Computed values

r2SCAN gives a neutral missing C atom in Nb2CAs MAX phase in P6_3/mmc, #194 (32-atom supercell, elemental reference states) a formation energy of 1.87 eV.

PBE gives a neutral missing Al atom (site 2 of 6) in Ta2NbWAl12 in Pmmm, #47 (32-atom supercell, elemental reference states) (remark: doubtful: it includes the strain energy of another functional's geometry) a formation energy of 1.41 eV.

PET-OMat-S (machine-learned potential) predicts that neutral interstitial Rb in rock salt rubidium chloride in Fm-3m, #225 (supercell size: 32 atoms, chemical potential limit: Rb-rich) has a formation energy of 1.54 eV.

r2SCAN predicts that a neutral Si antisite on the Ge site (site 1 of 3) in ordered Si0.5Ge1.5N2O in P1, #1 (30-atom supercell, elemental reference states) (remark: doubtful: it includes the strain energy of another functional's geometry) has a formation energy of -2.96 eV.

PBEsol gives a neutral Cd antisite on the Sc site (site 2 of 2) in Sc6CdIn in P-6m2, #187 (24-atom supercell, elemental reference states) a formation energy of -0.17 eV.

PBE gives a neutral In antisite on the Al site (next to 3 As and 1 P) in ordered In0.6Al0.4P0.4As0.6 in Cm, #8 (30-atom supercell, elemental reference states) a formation energy of 0.53 eV.

PBE predicts that a neutral missing Ga atom (next to 4 As) in ordered In0.5Ga0.5As0.5Sb0.5 in P3m1, #156 (32-atom supercell, elemental reference states) has a formation energy of 2.54 eV.

PET-MAD-S 1.6 (machine-learned potential) predicts that a neutral missing C atom in Ge5C in P3m1, #156 (supercell size: 24 atoms, chemical potential limit: Ge-rich) has a formation energy of 1.14 eV.